Relaxed structures from a DFT study of Si on C's site near the interface of nitrided SiO2 on 4H-SiC(11-20)

They can include metastable forms and reference structures, such as a clean host or a free molecule. Learned potentials proposed many of the starting structures, and made any amorphous part.

A periodic cell (C67H4N12O60Si108, charge +1, net moment 1 μB), relaxed in r2SCAN:
251
Lattice="10.6618 0 0 0 10.0772 0 0.2082 1.0451 27.3764" pbc="T T T"
C 2.717 2.124 0.531
Si 2.623 0.166 0.558
Si 0.94 2.875 0.603
Si 9.948 5.383 0.638
Si 8.01 0.391 0.698
Si 4.579 5.283 0.692
Si 0.926 7.84 0.744
Si 6.191 7.813 0.677
C 6.294 9.683 0.678
Si 6.258 2.837 0.752
N 0.872 4.64 0.819
N 0.997 9.601 0.829
N 7.841 2.14 0.887
N 6.194 4.596 0.861
N 4.613 7.025 0.875
N 10.004 7.131 0.879
Si 0.063 0.238 2.14
C 0.032 2.124 2.105
Si 8.904 2.768 2.145
C 8.921 4.657 2.071
Si 7.181 5.281 2.128
C 7.197 7.164 2.123
C 3.612 9.648 2.09
C 8.953 9.697 2.136
Si 5.372 0.251 2.178
C 5.342 2.137 2.226
Si 3.575 2.717 2.171
C 3.566 4.629 2.16
Si 1.793 5.278 2.173
C 1.861 7.155 2.207
Si 3.628 7.763 2.159
Si 8.971 7.798 2.152
Si 4.631 5.375 3.521
Si 2.696 0.162 3.667
Si 8.076 0.246 3.718
C 2.664 2.041 3.668
C 8.068 2.149 3.732
Si 0.9 2.736 3.701
Si 6.273 2.742 3.743
C 0.852 4.638 3.688
C 6.329 4.651 3.72
Si 9.764 5.276 3.679
C 4.527 7.219 3.719
C 9.803 7.176 3.729
Si 0.92 7.808 3.728
Si 6.318 7.81 3.708
C 0.911 9.681 3.716
C 6.296 9.682 3.704
Si 0.055 0.234 5.275
C 0.048 2.13 5.266
C 5.428 2.061 5.28
Si 3.6 2.439 5.251
Si 8.934 2.759 5.282
Si 3.573 4.593 5.304
C 8.929 4.649 5.264
Si 7.17 5.291 5.287
Si 1.557 5.363 5.256
C 1.783 7.225 5.277
C 7.163 7.18 5.269
Si 3.606 7.774 5.289
Si 8.942 7.799 5.279
C 3.61 9.668 5.256
C 8.941 9.687 5.27
Si 5.426 10.263 5.267
C 8.058 2.137 6.829
Si 0.93 2.744 6.816
Si 6.278 2.744 6.83
Si 9.786 5.276 6.841
C 9.816 7.169 6.824
Si 0.921 7.811 6.834
Si 6.304 7.817 6.83
C 0.926 9.682 6.832
C 6.294 9.684 6.822
Si 2.705 10.267 6.842
Si 8.066 10.322 6.822
C 2.695 2.067 6.852
C 0.883 4.64 6.854
C 6.344 4.645 6.862
C 4.526 7.227 6.863
Si 4.651 5.378 7.034
C 5.385 2.134 8.358
C 10.715 2.132 8.366
Si 3.609 2.742 8.375
Si 8.94 2.753 8.382
C 3.603 4.641 8.41
C 8.947 4.639 8.392
Si 1.822 5.287 8.368
Si 7.202 5.279 8.405
C 1.837 7.178 8.351
C 7.176 7.17 8.362
Si 3.612 7.813 8.398
Si 8.948 7.8 8.371
C 3.612 9.685 8.379
C 8.945 9.687 8.365
Si 5.392 10.315 8.36
Si 10.718 10.319 8.386
C 2.716 2.135 9.923
C 8.045 2.132 9.918
Si 0.936 2.754 9.914
Si 6.269 2.758 9.906
C 0.949 4.643 9.908
C 6.276 4.649 9.916
Si 9.836 5.274 9.924
C 4.511 7.173 9.922
C 9.843 7.17 9.898
Si 0.957 7.795 9.905
Si 6.29 7.8 9.903
C 0.949 9.684 9.929
C 6.279 9.687 9.888
Si 2.723 10.318 9.929
Si 8.058 10.316 9.912
Si 4.506 5.281 9.954
C 5.385 2.145 11.432
C 10.709 2.128 11.448
Si 1.836 5.267 11.45
C 1.852 7.173 11.424
C 7.181 7.18 11.427
Si 8.969 7.799 11.44
C 8.943 9.69 11.449
Si 5.401 10.321 11.427
Si 8.924 2.744 11.477
Si 3.596 2.759 11.476
C 8.93 4.639 11.46
C 3.619 4.651 11.466
Si 7.158 5.285 11.461
Si 3.631 7.799 11.471
C 3.613 9.695 11.468
Si 10.72 10.307 11.489
C 8.023 2.124 13.05
Si 0.893 2.72 13.025
Si 6.255 2.769 12.995
C 0.934 4.624 12.989
C 6.27 4.659 13.031
Si 4.488 5.29 13.028
Si 9.847 5.281 12.977
C 4.556 7.172 13.029
C 9.891 7.169 12.968
Si 0.997 7.787 12.986
Si 6.322 7.797 12.992
C 6.295 9.691 12.961
Si 2.707 10.335 13.023
Si 8.072 10.297 13.024
C 2.669 2.142 13.051
C 0.953 9.675 13.084
N 2.017 7.104 14.247
N 10.577 2.001 14.332
N 5.226 2.139 14.265
N 3.493 4.623 14.329
N 7.326 7.136 14.286
Si 1.883 5.37 14.429
N 9.012 9.577 14.354
Si 5.35 10.453 14.386
Si 3.646 2.869 14.488
Si 7.245 5.377 14.485
Si 3.591 7.821 14.498
Si 8.938 7.816 14.453
C 3.652 9.685 14.496
Si 8.994 2.763 14.553
C 9 4.665 14.557
Si 10.601 10.325 14.575
H 3.144 10.041 15.403
O 6.358 10.11 15.587
O 0.919 5.152 15.742
H 8.411 2.264 15.816
O 6.458 4.922 15.819
O 9.647 7.107 15.758
Si 9.979 5.495 15.933
O 4.189 7.308 15.914
O 3.147 2.511 16.009
O 0.448 9.879 16.079
O 4.154 4.671 17.135
Si 5.737 5.039 17.245
Si 6.401 10.007 17.172
Si 3.335 3.311 17.429
O 9.528 5.038 17.415
Si 4.641 7.586 17.441
O 5.141 9.11 17.625
O 7.783 9.326 17.586
Si 0.531 9.961 17.716
O 6.413 1.404 17.779
O 5.842 6.555 17.779
O 0.373 1.437 18.102
O 1.894 3.567 18.082
O 6.408 3.988 18.262
O 1.959 9.435 18.26
O 4.22 2.493 18.521
O 3.421 7.327 18.464
O 10.085 9.128 18.572
Si 5.829 2.553 18.726
Si 0.934 2.643 19.003
Si 9.867 5.005 18.997
Si 8.531 9.264 19.011
O 0.425 6.034 19.308
Si 2.741 8.504 19.338
O 10.318 3.521 19.451
O 7.886 8.003 19.786
O 8.611 5.469 19.916
O 8.267 10.569 19.946
O 3.941 9.312 20.054
O 1.808 2.109 20.249
O 6.306 2.312 20.233
O 1.777 7.907 20.495
Si 0.656 6.78 20.733
Si 8.427 6.85 20.766
Si 7.207 1.183 20.966
O 9.895 7.388 21.231
Si 4.558 9.766 21.47
O 6.144 10.127 21.46
Si 2.34 1.803 21.726
O 3.74 1.024 21.849
O 1.04 5.698 21.884
O 7.454 6.618 22.028
O 8.059 1.937 22.125
O 1.163 0.94 22.447
O 4.29 8.565 22.521
O 2.614 3.149 22.592
O 9.687 4.096 22.634
O 7.003 4.201 22.926
Si 8.328 3.262 23.024
Si 0.184 5.14 23.143
Si 6.831 5.777 23.275
O 5.295 6.285 23.548
Si 4.932 7.863 23.819
O 10.176 6.353 23.949
O 6.383 8.521 24.037
Si 1.007 10.819 24.04
Si 2.299 3.368 24.16
O 1.204 4.535 24.237
O 10.12 10.695 24.417
O 1.893 9.564 24.506
O 8.584 2.781 24.562
O 7.679 5.971 24.656
O 1.63 2.038 24.795
O 8.881 8.25 25.027
O 7.548 10.515 25.013
O 3.599 3.702 25.05
Si 9.089 6.649 25.08
O 4.006 8.206 25.122
Si 8.889 1.321 25.171
Si 7.426 8.923 25.169
Si 2.845 9.157 25.739
O 9.53 6.116 26.55
Si 4.035 3.968 26.572
O 6.902 8.381 26.6
O 3.387 10.481 26.587
H 0.401 3.606 26.75
O 9.172 1.305 26.762
O 5.586 3.457 26.807
O 4.1 5.604 26.781
O 1.894 8.357 26.784
H 5.963 11.076 27.164

A periodic cell (C67H4N12O60Si108, charge +1, net moment 1 μB), relaxed in r2SCAN:
251
Lattice="10.6618 0 0 0 10.0772 0 0.2082 1.0451 27.3764" pbc="T T T"
Si 2.633 0.184 0.544
C 2.728 2.14 0.51
Si 0.952 2.887 0.593
Si 9.962 5.395 0.635
Si 8.02 0.402 0.693
Si 6.271 2.854 0.74
Si 4.591 5.291 0.651
Si 6.204 7.824 0.667
Si 0.938 7.853 0.737
C 6.305 9.695 0.671
N 0.882 4.65 0.815
N 6.216 4.61 0.841
N 1.007 9.614 0.823
N 7.854 2.152 0.883
N 4.628 7.04 0.853
N 10.017 7.144 0.875
Si 0.073 0.245 2.134
C 0.043 2.133 2.101
Si 3.584 2.741 2.147
Si 8.914 2.778 2.14
C 3.584 4.647 2.086
C 8.946 4.668 2.071
Si 7.192 5.29 2.123
C 7.211 7.176 2.115
Si 3.649 7.778 2.14
Si 8.981 7.808 2.145
C 3.62 9.664 2.075
C 8.963 9.707 2.133
Si 5.379 0.268 2.166
C 5.349 2.153 2.215
Si 1.825 5.289 2.151
C 1.877 7.166 2.197
Si 4.607 5.373 3.495
Si 2.707 0.172 3.652
Si 8.08 0.258 3.712
C 2.671 2.051 3.653
C 8.071 2.16 3.728
Si 0.909 2.733 3.695
Si 6.273 2.765 3.73
C 0.904 4.642 3.699
C 6.345 4.667 3.695
Si 9.778 5.287 3.683
C 4.537 7.24 3.697
C 9.817 7.183 3.728
Si 0.938 7.808 3.714
Si 6.32 7.822 3.692
C 0.923 9.682 3.716
C 6.302 9.699 3.698
Si 3.571 2.451 5.25
C 3.611 9.678 5.25
Si 0.059 0.237 5.271
Si 5.423 0.202 5.257
C 0.05 2.135 5.263
C 5.418 2.088 5.272
Si 8.933 2.765 5.277
Si 3.636 4.611 5.266
C 8.933 4.658 5.263
Si 7.154 5.301 5.271
Si 1.543 5.369 5.286
C 1.801 7.21 5.28
C 7.163 7.191 5.263
Si 3.631 7.783 5.273
Si 8.943 7.806 5.275
C 8.944 9.695 5.266
C 8.051 2.147 6.825
Si 0.927 2.739 6.82
Si 6.266 2.757 6.826
C 6.313 4.656 6.845
Si 9.778 5.285 6.84
C 9.819 7.175 6.823
Si 0.928 7.814 6.844
Si 6.3 7.825 6.824
C 0.929 9.684 6.829
C 6.289 9.696 6.816
Si 2.707 10.274 6.841
Si 8.063 10.33 6.818
C 2.692 2.071 6.853
C 0.896 4.642 6.859
C 4.518 7.241 6.868
Si 4.588 5.388 7.061
C 5.378 2.144 8.357
C 10.708 2.137 8.366
Si 3.601 2.754 8.382
Si 8.93 2.757 8.381
C 8.936 4.646 8.386
Si 1.82 5.293 8.393
Si 7.178 5.29 8.4
C 1.836 7.184 8.36
C 7.17 7.18 8.36
Si 3.611 7.827 8.403
Si 8.944 7.807 8.372
C 3.607 9.696 8.383
C 8.94 9.694 8.362
Si 5.388 10.325 8.358
Si 10.714 10.322 8.386
C 3.598 4.653 8.45
C 2.708 2.144 9.928
C 8.038 2.14 9.918
Si 0.928 2.76 9.92
Si 6.262 2.768 9.907
C 0.934 4.65 9.917
C 6.267 4.658 9.919
Si 9.823 5.282 9.929
C 4.506 7.182 9.928
C 9.836 7.177 9.899
Si 0.952 7.803 9.912
Si 6.283 7.809 9.905
C 0.943 9.691 9.931
C 6.274 9.696 9.887
Si 2.717 10.328 9.932
Si 8.052 10.324 9.912
Si 4.49 5.286 9.974
C 5.377 2.154 11.433
C 1.846 7.18 11.429
C 7.175 7.189 11.429
Si 8.962 7.807 11.444
C 8.936 9.698 11.45
Si 5.394 10.33 11.429
C 10.701 2.136 11.452
Si 3.587 2.77 11.484
Si 8.916 2.751 11.479
C 8.92 4.646 11.463
C 3.612 4.661 11.486
Si 1.829 5.274 11.46
Si 7.149 5.293 11.465
Si 3.626 7.808 11.476
C 3.607 9.704 11.471
Si 10.714 10.315 11.491
Si 0.886 2.727 13.03
Si 6.248 2.778 12.997
C 0.926 4.631 12.997
C 6.262 4.668 13.035
Si 4.477 5.297 13.04
Si 9.84 5.289 12.981
C 4.549 7.18 13.034
C 9.884 7.177 12.97
Si 0.991 7.795 12.992
Si 6.315 7.805 12.995
C 6.288 9.699 12.962
Si 2.701 10.344 13.027
Si 8.065 10.305 13.025
C 8.015 2.132 13.051
C 2.661 2.151 13.058
C 0.947 9.683 13.086
N 10.568 2.009 14.335
N 5.22 2.148 14.266
N 3.486 4.631 14.344
N 2.011 7.112 14.252
N 7.32 7.144 14.287
Si 1.877 5.377 14.438
N 9.005 9.585 14.355
Si 5.344 10.462 14.388
Si 3.639 2.878 14.496
Si 7.238 5.385 14.488
Si 3.585 7.83 14.502
Si 8.931 7.824 14.456
C 3.646 9.694 14.5
Si 8.986 2.771 14.556
C 8.993 4.673 14.561
Si 10.594 10.333 14.576
H 3.139 10.051 15.407
O 6.355 10.121 15.587
O 0.91 5.16 15.748
H 8.401 2.271 15.818
O 6.452 4.93 15.821
O 9.638 7.114 15.761
Si 9.971 5.503 15.938
O 4.188 7.317 15.916
O 3.148 2.514 16.018
O 0.445 9.883 16.076
O 4.153 4.68 17.144
Si 6.401 10.018 17.172
Si 5.735 5.048 17.25
Si 3.335 3.318 17.437
O 9.521 5.045 17.42
Si 4.641 7.596 17.442
O 5.142 9.12 17.626
O 7.783 9.338 17.585
Si 0.53 9.97 17.713
O 6.413 1.415 17.78
O 5.842 6.565 17.781
O 0.367 1.448 18.092
O 1.893 3.575 18.086
O 6.41 3.998 18.265
O 1.96 9.449 18.258
O 4.222 2.503 18.53
O 3.42 7.338 18.464
O 10.087 9.135 18.57
Si 5.832 2.563 18.73
Si 0.931 2.647 19
Si 9.867 5.012 19
Si 8.533 9.272 19.01
O 0.425 6.042 19.308
Si 2.741 8.517 19.336
O 10.319 3.527 19.453
O 7.889 8.01 19.783
O 8.613 5.476 19.922
O 8.271 10.577 19.945
O 3.942 9.324 20.051
O 1.807 2.099 20.238
O 6.313 2.322 20.235
O 1.778 7.919 20.492
Si 0.659 6.79 20.731
Si 8.432 6.86 20.767
Si 7.214 1.192 20.966
O 9.899 7.399 21.23
Si 4.562 9.774 21.467
O 6.148 10.137 21.458
Si 2.34 1.803 21.716
O 3.744 1.03 21.849
O 1.048 5.709 21.881
O 7.46 6.632 22.03
O 8.068 1.945 22.124
O 1.165 0.938 22.438
O 4.298 8.568 22.514
O 2.607 3.154 22.575
O 9.704 4.097 22.633
O 7.018 4.212 22.922
Si 8.341 3.27 23.022
Si 0.198 5.146 23.142
Si 6.84 5.786 23.276
O 5.303 6.292 23.545
Si 4.941 7.87 23.813
O 10.185 6.354 23.949
O 6.391 8.529 24.031
Si 1.011 10.824 24.032
Si 2.309 3.37 24.147
O 1.226 4.548 24.234
O 10.125 10.701 24.411
O 1.897 9.57 24.499
O 8.594 2.791 24.561
O 7.686 5.98 24.657
O 1.631 2.045 24.782
O 3.621 3.686 25.027
O 8.893 8.259 25.012
O 7.556 10.525 25.005
Si 9.098 6.658 25.077
O 4.015 8.218 25.115
Si 8.897 1.33 25.166
Si 7.438 8.933 25.159
Si 2.854 9.168 25.73
Si 4.058 3.98 26.543
O 9.539 6.13 26.549
O 6.925 8.393 26.593
O 3.392 10.495 26.574
H 0.4 3.62 26.748
O 4.148 5.617 26.714
O 9.181 1.312 26.758
O 5.603 3.457 26.798
O 1.905 8.367 26.778
H 5.977 11.088 27.155

A periodic cell (C67H4N12O60Si108, charge +2, net moment 2 μB), relaxed in HSE06:
251
Lattice="10.6618 0 0 0 10.0772 0 0.2082 1.0451 27.3764" pbc="T T T"
C 2.722 2.136 0.548
Si 2.627 0.177 0.562
Si 0.949 2.885 0.617
Si 9.958 5.397 0.644
Si 8.018 0.404 0.703
Si 4.597 5.291 0.7
Si 6.206 7.825 0.685
Si 0.938 7.854 0.748
C 6.303 9.694 0.691
Si 6.262 2.845 0.766
N 0.876 4.648 0.844
N 1.007 9.611 0.848
N 7.842 2.15 0.912
N 6.205 4.603 0.883
N 4.635 7.027 0.902
N 10.021 7.14 0.899
Si 0.07 0.245 2.149
C 0.037 2.134 2.121
C 8.938 4.665 2.093
Si 7.191 5.293 2.139
C 7.212 7.173 2.135
C 3.62 9.66 2.096
C 8.962 9.706 2.145
Si 5.38 0.262 2.182
C 5.344 2.146 2.239
Si 3.58 2.722 2.176
Si 8.908 2.773 2.158
C 3.573 4.637 2.172
Si 1.808 5.294 2.173
C 1.876 7.166 2.215
Si 3.641 7.78 2.16
Si 8.986 7.808 2.159
Si 4.637 5.411 3.5
Si 2.704 0.165 3.665
Si 8.083 0.256 3.72
C 2.666 2.044 3.674
C 8.068 2.159 3.743
Si 0.904 2.729 3.71
Si 6.272 2.748 3.747
C 0.9 4.64 3.713
C 6.323 4.659 3.736
Si 9.773 5.289 3.691
C 4.538 7.24 3.725
C 9.819 7.183 3.74
Si 0.934 7.818 3.721
Si 6.333 7.825 3.709
C 0.92 9.686 3.727
C 6.304 9.694 3.71
Si 0.058 0.238 5.28
C 0.048 2.135 5.271
C 5.424 2.071 5.283
Si 3.587 2.411 5.262
Si 8.934 2.761 5.287
Si 3.607 4.576 5.295
C 8.937 4.657 5.268
Si 7.172 5.306 5.285
Si 1.52 5.402 5.278
C 1.8 7.225 5.284
C 7.173 7.19 5.271
Si 3.624 7.792 5.288
Si 8.952 7.81 5.282
C 3.614 9.679 5.26
C 8.946 9.695 5.272
Si 5.432 10.269 5.268
C 8.053 2.145 6.828
Si 0.93 2.734 6.82
Si 6.272 2.741 6.832
C 6.316 4.648 6.839
Si 9.784 5.288 6.837
C 9.826 7.174 6.823
Si 0.928 7.821 6.849
Si 6.316 7.829 6.827
C 0.929 9.686 6.833
C 6.295 9.692 6.821
Si 2.706 10.267 6.849
Si 8.069 10.328 6.823
C 2.692 2.064 6.858
C 0.914 4.64 6.85
C 4.527 7.237 6.866
Si 4.648 5.416 7.087
C 5.382 2.138 8.355
C 10.713 2.138 8.361
Si 3.607 2.736 8.379
Si 8.936 2.752 8.381
C 3.597 4.643 8.4
C 8.947 4.642 8.376
Si 1.82 5.3 8.385
Si 7.197 5.291 8.406
C 1.841 7.185 8.353
C 7.179 7.175 8.354
Si 3.61 7.827 8.408
Si 8.953 7.808 8.373
C 3.613 9.692 8.379
C 8.945 9.693 8.36
Si 5.393 10.32 8.362
Si 10.718 10.323 8.39
C 2.712 2.141 9.918
C 8.042 2.138 9.91
Si 0.933 2.757 9.914
Si 6.268 2.76 9.903
C 0.942 4.648 9.901
C 6.275 4.654 9.904
Si 9.832 5.282 9.924
C 4.515 7.178 9.915
C 9.844 7.175 9.889
Si 0.956 7.804 9.907
Si 6.292 7.809 9.9
C 0.949 9.691 9.925
C 6.28 9.692 9.882
Si 2.721 10.324 9.931
Si 8.058 10.322 9.911
Si 4.51 5.291 9.962
C 10.704 2.133 11.437
C 5.381 2.151 11.419
C 8.926 4.643 11.447
Si 1.832 5.274 11.446
C 1.855 7.178 11.412
C 7.183 7.186 11.413
Si 8.969 7.806 11.435
C 8.943 9.696 11.439
Si 5.401 10.327 11.425
Si 8.921 2.748 11.473
Si 3.593 2.762 11.475
C 3.614 4.655 11.452
Si 7.158 5.292 11.459
Si 3.632 7.806 11.47
C 3.614 9.7 11.458
Si 10.719 10.313 11.489
C 9.894 7.174 12.949
C 6.297 9.696 12.949
C 2.665 2.148 13.038
C 8.02 2.131 13.035
Si 0.889 2.723 13.015
Si 6.253 2.773 12.983
C 0.93 4.627 12.973
C 6.268 4.664 13.015
Si 4.487 5.297 13.019
Si 9.845 5.289 12.968
C 4.558 7.177 13.015
Si 0.998 7.795 12.975
Si 6.324 7.803 12.98
Si 2.706 10.342 13.014
Si 8.073 10.303 13.016
C 0.953 9.682 13.074
N 5.22 2.143 14.24
N 2.022 7.107 14.22
N 10.57 2.005 14.309
N 3.488 4.627 14.303
N 7.333 7.139 14.258
N 9.015 9.581 14.335
Si 1.882 5.378 14.411
Si 8.94 7.822 14.433
Si 5.35 10.46 14.377
Si 8.994 2.772 14.538
Si 3.645 2.876 14.477
C 9.001 4.673 14.542
Si 7.247 5.386 14.473
Si 3.59 7.829 14.486
C 3.652 9.693 14.479
Si 10.6 10.333 14.571
H 3.146 10.047 15.387
O 6.353 10.123 15.578
O 0.916 5.164 15.715
O 9.649 7.115 15.73
H 8.412 2.271 15.798
O 6.456 4.941 15.799
Si 9.981 5.509 15.92
O 4.177 7.318 15.899
O 3.153 2.525 15.994
O 0.445 9.899 16.072
O 4.156 4.679 17.107
Si 5.734 5.052 17.228
Si 6.384 10.018 17.166
Si 3.337 3.325 17.419
O 9.537 5.067 17.401
Si 4.629 7.595 17.429
O 5.12 9.122 17.599
O 7.756 9.334 17.595
Si 0.529 9.973 17.714
O 6.398 1.417 17.762
O 5.832 6.568 17.756
O 0.396 1.447 18.098
O 1.898 3.576 18.069
O 6.409 4 18.235
O 1.944 9.424 18.262
O 3.413 7.331 18.449
O 4.222 2.514 18.508
O 10.066 9.156 18.552
Si 5.83 2.571 18.71
Si 0.936 2.662 18.995
Si 9.866 5.021 18.985
Si 8.52 9.285 19.011
O 0.428 6.033 19.315
Si 2.735 8.498 19.335
O 10.309 3.531 19.418
O 7.896 8.023 19.795
O 8.61 5.489 19.897
O 8.259 10.588 19.943
O 3.939 9.296 20.051
O 6.31 2.336 20.214
O 1.794 2.152 20.259
O 1.78 7.898 20.495
Si 0.658 6.776 20.738
Si 8.432 6.859 20.76
Si 7.2 1.207 20.956
O 9.898 7.382 21.236
O 6.133 10.156 21.446
Si 4.554 9.779 21.456
Si 2.339 1.824 21.723
O 3.727 1.029 21.82
O 1.039 5.7 21.895
O 7.46 6.622 22.022
O 8.046 1.961 22.12
O 1.166 0.966 22.456
O 4.301 8.593 22.528
O 2.64 3.155 22.602
O 9.678 4.113 22.654
O 6.998 4.219 22.942
Si 8.318 3.276 23.026
Si 0.185 5.147 23.152
Si 6.836 5.796 23.273
O 5.305 6.312 23.552
Si 4.939 7.887 23.817
O 10.198 6.358 23.979
Si 1.012 10.84 24.043
O 6.388 8.538 24.054
Si 2.309 3.376 24.16
O 1.207 4.532 24.238
O 10.129 10.718 24.434
O 1.884 9.579 24.52
O 8.569 2.784 24.562
O 7.688 5.992 24.654
O 1.648 2.047 24.802
O 8.89 8.258 25.049
O 7.558 10.519 25.046
O 3.598 3.718 25.069
Si 9.096 6.658 25.086
O 4.01 8.229 25.123
Si 8.891 1.336 25.175
Si 7.435 8.929 25.18
Si 2.847 9.174 25.735
Si 4.041 3.98 26.58
O 9.529 6.132 26.569
O 6.912 8.39 26.617
O 3.386 10.49 26.601
O 9.175 1.337 26.772
O 5.588 3.469 26.829
H 0.407 3.623 26.767
O 4.11 5.613 26.804
O 1.908 8.373 26.797
H 5.976 11.082 27.173
